Calculated properties

C22H8S6 in P-1, triclinic / GW (G0W0@PBE) / theoretical lowest direct bandgap 1.992 eV